{"compound": "trigonal PbCdTe2 (lead cadmium telluride)", "space_group": "No. 156", "method": "LDA", "mh* (harmonic average over directions) [m_e]": 0.395}
{"compound": "tetragonal ordered Ca0.5Sr0.5ZrO3", "space_group": "No. 123", "method": "GGA-PBEsol", "remark": "doubtful", "mh* (harmonic average over directions) [m_e]": 1.246}
{"compound": "rhombohedral RbLi6BiO6 (rubidium lithium bismuth oxide)", "space_group": "No. 166", "method": "revPBE+D3(BJ)", "mh* (harmonic average over directions) [m_e]": 1.741}
{"compound": "orthorhombic InGaAlAs3 (indium gallium aluminum arsenide)", "space_group": "No. 44", "method": "GGA-PBE", "remark": "doubtful: the gap is so narrow that the bands may be inverted", "mh* (harmonic average over directions) [m_e]": 0.050}
{"compound": "tetragonal ordered HfSn0.5Si0.5O4", "space_group": "No. 119", "system": "biaxially strained by +3% in the (001) plane", "method": "GGA-PBE", "remark": "doubtful", "mh* (harmonic average over directions) [m_e]": 3.167}
{"compound": "Ba2AlTaO6", "space_group": "P4/mmm", "system": "+2% biaxial strain in the (100) plane", "method": "LDA", "mh* (harmonic average over directions) [m_e]": 1.418, "strain energy per atom [meV/atom]": 10.14, "mean in-plane stress σ∥ (positive = tensile) [GPa]": 6.558}
{"compound": "orthorhombic GaAl2N3 (gallium aluminum nitride)", "space_group": "No. 21", "system": "biaxially strained by +1% in the (100) plane", "method": "r²SCAN", "mh* (harmonic average over directions) [m_e]": 0.634, "strain energy per atom [meV/atom]": 1.950, "mean in-plane stress σ∥ (positive = tensile) [GPa]": 2.882}
{"compound": "tetragonal diruthenium trisilicide", "experiment": "Ru2Si3 (orthorhombic, Pbcn): hole mass = 7.5 m_e (derived from temperature dependence of transport, Hall mobility and Seebeck)", "method": "GGA-PBEsol", "mh* (harmonic average over directions) [m_e]": 0.376}
{"compound": "trigonal MgZn5Se3Te3", "space_group": "No. 156", "system": "strained +2.25% in shear between [11-20] and [0001]", "method": "vdW-DF-cx", "remark": "doubtful: the differences between the cells may be largely numerical noise or rounding", "mh* (harmonic average over directions) [m_e]": 0.256}
{"compound": "monoclinic ordered Hf0.25Zr0.25Ti0.5O2", "space_group": "No. 6", "system": "ε_[001] = +2%, uniaxial", "method": "GGA-PBEsol", "remark": "doubtful", "mh* (harmonic average over directions) [m_e]": 2.774}
{"compound": "Cs2PbSe3", "space_group": "C2/m", "method": "GGA-PBEsol", "remark": "doubtful", "mh* (harmonic average over directions) [m_e]": 0.451}
{"compound": "monoclinic ordered K0.8Na0.2Cl", "space_group": "No. 12", "method": "GGA-PBE", "mh* (harmonic average over directions) [m_e]": 1.759}